Computed values

Within PBE+D3, a (100) slab of potassium hydrosulfide (space group #11) (slab thickness = 8.4 Å) (remark: doubtful: it includes the strain energy of another functional's geometry) is found to have a γ_surf of 0.3 J m⁻². A (111) slab of Al3Ir (space group #221) (slab thickness = 6.7 Å) was studied in revPBE (remark: doubtful: it includes the strain energy of another functional's geometry), where its γ_surf equals 0.9 J m⁻².